DFT results

Task: estimate the GGA-PBE result for Co2Fe3Ni (Cmmm).
Answer: DOS near EF (about ±0.2 eV) 0.990 states/eV per atom, spin polarisation of the electronic states near the Fermi level -72.41 % and largest local magnetic moment (spin contribution) 2.738 Bohr magnetons

Task: estimate the GGA-PBE result for a (010)-oriented surface of C5HfTa2V2 (Imm2) (4.4 Å film).
Answer: average nearest-neighbor distance 2.106 Å, height difference between the highest and lowest nuclei in the film 2.727 Å and minimum nearest-neighbour distance 2.069 Å

Task: estimate the r²SCAN result for a neutral interstitial H atom in L12 CoNi3 (Pm-3m) (32-atom cell).
Answer: largest displacement magnitude among host-lattice atoms 0.045 Å

Q: What does HSE06@PBE give for a (11-20)-oriented surface of AlAs3GaIn (P3m1) (6.2 Å film)?
A: The ionization potential (IP) is 5.52 eV.

Task: estimate the r²SCAN result for lacunar spinel GaS8V4 (F-43m).
Answer: total magnetic moment per atom 0.38 μ_B/atom
As measured, GaS8V4 (F-43m) has a saturation moment per atom of 0.062 μB.

Q: What does DFT-LDA give for neutral C on the N site in CNTi2 (R-3m) (under +1.5% of biaxial strain in the (0001) plane ({111} on the underlying cubic axes), 28-atom cell)?
A: The DOS near EF (about ±0.4 eV) is 0.297 states/eV per atom.

Task: estimate the PBE+D3 result for Ag2BiLi4Pb (R3m) (remark: doubtful: it includes the strain energy of another functional's geometry).
Answer: ΔHf -0.32 eV/atom

Task: estimate the GGA-PBE result for a (11-20)-oriented surface of Cd2SeTe3Zn2 (R3m) (6.7 Å film).
Answer: calculated E_gap 1.51 eV

Task: estimate the DFT-LDA result for the (11-20) surface of CuPt-ordered Ga2PAs (R3m) (7.8 Å film).
Answer: EA 4.34 eV

Task: estimate the HSE result for a (110)-oriented surface of CsCl-type cesium iodide (Pm-3m) (16.5 Å film).
Answer: EA 1.36 eV
Experimentally, CsI (Pm-3m) has an electron affinity of 0.1 eV.

Task: estimate the DFT-LDA result for a (0001)-oriented surface of Mo2OP2 (R-3m) (18.6 Å film).
Answer: specific surface energy 1.08 J m⁻²

Task: estimate the AM05 result for a neutral As-on-Ga antisite in GaAl2PAs2 (P3m1) (24-atom cell).
Answer: calculated HOMO-LUMO energy gap ΔEHL 0.000 eV

Task: estimate the DFT-LDA result for the (001) surface of NiSn (Pnma) (8.7 Å film).
Answer: calculated E_gap 0.00 eV

Task: estimate the WC result for a neutral interstitial O atom in C15 CaRh2 (24-atom cell).
Answer: DOS near EF (about ±0.4 eV) 0.856 states/eV per atom

Q: What does DFT-LDA give for the (11-20) surface of Y2ScAlO6 (P-6m2) (3.5 Å film)?
A: The calculated E_gap is 3.53 eV.

Task: estimate the SevenNet-l3i5 (machine-learned potential) result for KNaNb2O6 (R3).
Answer: ΔHf -2.42 eV/atom